Calculated properties

According to HSE06 + spin-orbit coupling, In0.125Al0.5625Ga0.3125N/GaN on GaN(0001) (remark: this method failed a lab check: barrier for holes) has a valence band step from the second layer to the first layer of -0.314 eV.
At the HSE06 + spin-orbit coupling level, GaAs0.625Sb0.375/Hg0.3125Mg0.6875S on GaAs0.625Sb0.375(110) shows a valence band step from the second layer to the first layer of 1.928 eV, a calculated band gap of the first layer of 0.757 eV and a calculated band gap of the second layer of 2.460 eV.